{"formula": "Si", "case": "Au–Ga complex (Au_Si–Ga_Si), net spin moment: 1 μB for charge -1, 0 μB for charge -2", "xc": "HSE06 + one-dimensional multiphonon theory", "remark": "such values missed their lab check badly, and real capture can be far faster", "direct MPE electron capture cross section at room temperature (initial charge -1) [cm²]": 8.7e-18, "direct MPE electron capture cross section at 150 K (initial charge -1) [cm²]": 2.5e-18, "direct MPE electron capture cross section at 450 K (initial charge -1) [cm²]": 1.3e-17, "Cn (300 K, direct multiphonon capture, defect charge q = -1 before capture) [cm³/s]": 1.8e-10, "apparent activation energy for thermally activated electron capture, from σn(T) near 300 K, capture at charge -1 [eV]": 0.03}
{"formula": "cubic Nb", "sg": "Im-3m", "case": "sheared along [11-1] on (112), cell otherwise free to relax", "xc": "DFT (r2SCAN)", "remark": "the structure may change to another form before the highest stress; past the first instability in r2SCAN", "length of the most stretched Nb–Nb bond at 31.5% shear strain [Å]": 3.381, "length of the most stretched Nb–Nb bond at 35% shear strain [Å]": 3.439, "length of the most stretched Nb–Nb bond at 38.5% shear strain [Å]": 3.501, "length of the most stretched Nb–Nb bond at 42% shear strain [Å]": 3.558, "length of the most stretched Nb–Nb bond at 43.8% shear strain [Å]": 3.588, "length of the most stretched Nb–Nb bond at 45.5% shear strain [Å]": 3.492}
{"formula": "clean Mo(110) surface", "case": "band of the torsion of CH3 bonded to three Mo (one mode per cell) at the reacting site before the step Me* → CH2* + H* (earlier: Me is adsorbed alone), cell area 1.1 nm²", "xc": "DFT-PBEsol", "remark": "such values missed their lab check in r2SCAN+rVV10", "harmonic vibrational wavenumber ν̃ [cm-1]": 469}
{"formula": "aluminum arsenide AlAs", "case": "interstitial In (In_i), minimum-energy geometry along the jump path", "xc": "DFT-PBEsol", "remark": "a rival form or path lies close; not checked against measurements", "algebraically smallest eigenvalue of Pij, the elastic dipole tensor, in the +3 charge state with EF at the valence-band edge (positive if the crystal expands) [eV]": 10.7, "intermediate principal double-force moment of the defect (elastic dipole, positive = expansive), charge +3, Fermi level at the top of the valence band [eV]": 12.0, "largest principal value of the elastic dipole tensor in charge state +3 with the Fermi level at the VBM (positive for lattice expansion) [eV]": 12.1}
{"formula": "amorphous indium gallium zinc oxide with an atomic ratio of In:Ga:Zn = 10:1:1", "case": "O atom (bonded to 2 In and 2 Zn; 3.86 Å from the defect) at interstitial H (charge -1; as H on metal; nearest metals Zn at 1.8 Å, In at 1.9 Å, In at 2.9 Å, In at 3.3 Å and In at 3.4 Å)", "xc": "DFT (r2SCAN)", "remark": "such values missed their lab check; a learned potential made the glass; the structure isn't a minimum in HSE06; usually not the lowest form at this charge", "¹⁷O QCC (C_Q) [MHz]": -2.26, "ηQ": 0.41}
{"formula": "RuAl", "sg": "Pm-3m", "case": "randomly placed Sn atoms on Al sites, 11.8 per 100 lattice sites, or 24% of the Al sites", "xc": "DFT-PBEsol", "Fermi-level DOS per atom [states/(eV atom)]": 0.79}
{"formula": "α-cristobalite SiO2(101) surface with 4.9 single silanol groups per nm²", "case": "band of the rock of CH2 bonded to two C (mixed with the skeletal bend at Ir bonded to four C and two O; Ir-C stretch of CH bonded to two C and Ir; the 5th highest in wavenumber of 5 such; one mode per cell) at the reacting site after the step O-H* + Ir(EtCp)(cod) → O-Ir(cod)* + EtCpH (cod = 1,5-cyclooctadiene), cell area 1.6 nm²", "xc": "DFT-PBEsol", "remark": "not checked against measurements; another conformer than in r2SCAN+rVV10; the product may have lower forms; less sure, as it couples to atoms that were held", "absolute IR intensity A per cell (E-field perpendicular to the surface) [km/mol]": 1.8}
{"formula": "Ti substituting for Si at the Σ5 (210)[001] symmetric tilt grain boundary in fluorite NiSi2", "case": "one solute atom per 1.30 nm²", "xc": "DFT-PBEsol", "remark": "not checked against measurements; the fracture surfaces are metastable; the cut leaves faces that lie above the crystal's plain ones", "Rice-Wang change in work of separation per solute atom, solute left in its as-cleaved position (negative if embrittling) [eV]": 1.25}
{"formula": "amorphous Al2O3 bearing 7.2 OH groups per square nanometer", "case": "surface Al atom (bonded to 4 O, and to O of the adsorbate; 1.8 Å below the adsorbate-free surface's top heavy atom) beside intact adsorbed BuPO3H2, θ = 0.45 nm⁻²", "xc": "PBEsol ΔSCF on r²SCAN+rVV10 geometries", "remark": "its lab check passed, but had no case like this; one small patch, and a learned potential made the glass; the surface is metastable, as it has a lower form; its calibration, in a metal, may not carry over", "EB(Al 2p3/2) (adsorbate-free surface E_vac = 0, calibrated to one experimental line) [eV]": 79.56}
{"formula": "surface reaction CH3F_ads → CH3_ads + F_ads on single-crystal Pt(111)", "xc": "harmonic transition-state theory on optB88-vdW//rev-vdW-DF2", "remark": "the same calculation in rev-vdW-DF2 missed its lab check on barriers", "log10 of the forward rate constant in s⁻¹ at 200 °C": -5.8, "log10 of the forward rate constant in s⁻¹ at 300 °C": -2.7, "log10 of the forward rate constant in s⁻¹ at 400 °C": -0.4, "log10 of the reverse rate coefficient in s⁻¹ per surface site at 300 °C, for unit coverages of the reacting species": -1.5, "log10 of the reactive sticking coefficient at 300 °C": -14.6}
{"formula": "β-Si3N4(0001) with 6.0 NH2 and 6.0 NH per nm²", "case": "reaction N-H* + SiH2(NMe2)2 → N-SiH2(NMe2)* + HNMe2 (first ligand exchange), 1.50 nm² cell", "xc": "transition-state theory on rev-vdW-DF2//r²SCAN+rVV10", "remark": "r2SCAN+rVV10 missed its lab check on barriers; a higher saddle may lie on the way", "log10(k/s⁻¹) from the adsorbed state at 100 °C": -2.2, "log10(k/s⁻¹) from the adsorbed state at 200 °C": 0.6, "log10(k/s⁻¹) from the adsorbed state at 300 °C": 2.5, "log10(k/s⁻¹) from the adsorbed state at 400 °C": 3.8}
{"formula": "amorphous In-Ga-Zn oxide (In:Ga:Zn = 3:1:1)", "case": "In atom (bonded to 6 O; 3.90 Å from the defect) at interstitial H (charge -1; as a hydroxyl; nearest metals Ga at 2.4 Å, Zn at 2.5 Å, In at 2.6 Å, In at 2.8 Å and In at 2.9 Å)", "xc": "DFT (r2SCAN)", "remark": "such values missed their lab check, which had only other elements; a learned potential made the glass; it may ionize in a larger cell; metals trap two of the electrons, and in HSE06 such forms are almost never as stable as charge +1; includes a lasting rearrangement of the glass", "¹¹⁵In quadrupole coupling C_Q (eQV_zz/h) [MHz]": 136, "ηQ": 0.33}
{"formula": "SiH3CH3* → SiH2CH3* + H* on Si-terminated C54-TiSi2(111) with 5.9 I/nm² preadsorbed", "case": "surface cell area 1.36 nm²", "xc": "rev-vdW-DF2", "remark": "the layer has a lower arrangement that the search missed; the layer rearranges into a higher form than its reference, and a lower one may exist", "breaking Si-H bond distance at the TS [Å]": 2.15, "rigid-slab imaginary frequency at the first-order saddle point, given as a positive number [cm-1]": 348, "transition-state net Bader charge of the adsorbate [e]": -0.68, "ZPVE correction to the forward barrier height [eV]": -0.08}
{"formula": "decomposition of CH3CH2OH* into CH2CH2OH* and H* over Ru(0001) with MeCp preadsorbed at 1.9 × 10¹⁴ cm⁻²", "case": "surface cell area 1.59 nm²", "xc": "RPBE//rev-vdW-DF2", "remark": "any barrier to entering the layer is left out", "saddle-point energy with respect to the gaseous reactant [eV]": 1.36}
{"formula": "Au on Si's site with added H near the interface of SiO2 on Si(001)", "case": "3.6 Å into the Si from interface 1", "xc": "DFT (r2SCAN)", "remark": "one site in one model; not checked against measurements", "energy of the 0/-1 charge transition level above the valence-band maximum of silicon [eV]": 0.64}
{"formula": "water attack on cluster-modeled SiO2 (SiF3-OSiH3) with Si-O bond rupture in aqueous solution", "case": "associative mechanism, in pure water, 4 extra water molecules treated explicitly", "xc": "LC-ωPBE-D3(BJ)/SMD//B3LYP-D4", "remark": "this method missed its lab check; in ωB97M-V/SMD it lies below a neighboring minimum, so is no barrier from that side", "Gibbs free energy of the second transition state (H transfer) relative to the separated reactants at 25 °C [kJ mol⁻¹]": 7.4}